First-principles data

According to r²SCAN, a Pb dopant on an In site (Pb$_\text{In}$) (site 2 of 2) in KInCl$_{3}$ [R-3] (dopant: Pb, 12.5%) has a lattice parameter a of 7.739 Å, a length of lattice vector c of 18.05 Å, a mean distance between the dopant and its 6 nearest neighbours of 2.911 Å and a relative variation of the volume per atom of -0.217 %.
At the r²SCAN level, Ti substituting for V in VTaO4 [I-4m2] (1 in 5) shows a lattice parameter a of 3.897 Å, a length of lattice vector c of 9.635 Å, a mean distance between the dopant and its 6 nearest neighbours of 1.980 Å and a relative variation of the volume per atom of 0.502 %.
At the r²SCAN level, LiAuP2 [C2/m] shows a lattice parameter a of 9.234 Å, a b-axis lattice constant of 3.261 Å, a length of lattice vector c of 5.660 Å, a mass density of 5.755 g/cc, an average nearest-neighbor distance of 2.362 Å and a conventional-cell β of 115.8 degrees.
At the r²SCAN level, P substituting for S (site 1 of 5) in a sheet of TiSn4S5Se5 (1 in 10) shows a lattice parameter a of 3.668 Å, a b-axis lattice constant of 16.35 Å, a geometric thickness (center to center of the outermost atoms) of 3.283 Å, a mean distance between the dopant and its 3 nearest neighbours of 2.566 Å and a relative change in area per atom of -0.550 %.
According to r²SCAN, Pd$_{2}$Ni$_{2}$GeSi [P4mm] has a lattice parameter a of 3.568 Å and a length of lattice vector c of 6.141 Å.
According to HSE, Cs$_{2}$SrMnBr$_{6}$ [P-3m1] has a lattice parameter a of 7.940 Å, a length of lattice vector c of 7.345 Å, a mass density of 3.676 g/cc, an average nearest-neighbor distance of 2.959 Å and a minimum nearest-neighbour distance of 2.726 Å.
According to GGA-PBEsol, a Mo dopant on a Mn site (Mo$_\text{Mn}$) in MnAu$_{7}$ [C2/m] (1 out of 4) has a lattice parameter a of 5.781 Å, a b-axis lattice constant of 5.774 Å, a length of lattice vector c of 8.520 Å, a mean distance between the dopant and its 12 nearest neighbours of 2.843 Å and a relative variation of the volume per atom of 0.161 %.
According to HSE, S substituting for O (6-fold site) in Li7TaO6 [R3] (1 in 24) has a lattice parameter a of 5.546 Å, a length of lattice vector c of 14.70 Å, a mean distance between the dopant and its 6 nearest neighbours of 2.295 Å and a relative variation of the volume per atom of 3.470 %.
At the r²SCAN level, a Li dopant on an Ag site (Li$_\text{Ag}$) in ScPt$_{2}$Ag [I4/mmm] (1 out of 8) shows a lattice parameter a of 4.126 Å, a length of lattice vector c of 7.691 Å, a mean distance between the dopant and its 12 nearest neighbours of 2.813 Å and a relative variation of the volume per atom of -0.659 %.
At the GGA-PBEsol level, a Cd atom occupying an In lattice site (CdIn) in DyCu₄In [#216] (1 of 4 replaced) shows a lattice parameter a of 7.123 Å, a mean distance between the dopant and its 16 nearest neighbours of 2.975 Å and a relative variation of the volume per atom of -0.225 %.
According to GGA-PBEsol, Co$_{2}$AgCu [I4/mmm] has a lattice parameter a of 3.557 Å and a length of lattice vector c of 7.778 Å.
According to r²SCAN, a Hf dopant on a Mo site (Hf$_\text{Mo}$) in layered hexagonal MgMoN$_{2}$ (dopant: Hf, 25%) has a lattice parameter a of 2.962 Å, a length of lattice vector c of 10.52 Å, a mean distance between the dopant and its 6 nearest neighbours of 2.163 Å and a relative variation of the volume per atom of 3.582 %.
According to r²SCAN, CsF$_{2}$ [I4/mmm] has a lattice parameter a of 4.176 Å, a length of lattice vector c of 7.300 Å, a mass density of 4.458 g/cc, an average nearest-neighbor distance of 2.234 Å and a minimum nearest-neighbour distance of 2.035 Å.
According to r²SCAN, Sr$_{2}$Ag$_{3}$GaAl$_{4}$ [P-4m2] has a lattice parameter a of 4.444 Å and a length of lattice vector c of 11.01 Å.
According to HSE, Ge substituting for O in wurtzite BeO [P63mc] (1 in 24) has a lattice parameter a of 2.726 Å, a length of lattice vector c of 4.476 Å, a mean distance between the dopant and its 4 nearest neighbours of 2.066 Å and a relative variation of the volume per atom of 5.539 %.
According to r²SCAN, a vanadium dopant on a Nb site in NbRu$_{2}$Al [Fm-3m] (1 out of 8) has a lattice parameter a of 6.132 Å, a mean distance between the dopant and its 8 nearest neighbours of 2.616 Å and a relative variation of the volume per atom of -1.101 %.